We ran ωB97M-V//ωB97X-D3(BJ) on gaseous MoCl5(NiPr2) (name: pentachloro(diisopropylamido)molybdenum) (remark: spin-contaminated) and found that its Mo 4d share of the orbital emptied by vertical ionization is 61 %, its Cl 3p share of the orbital emptied by vertical ionization is 36 % and its root-mean-square radius of the orbital emptied by vertical ionization is 1.8 Å.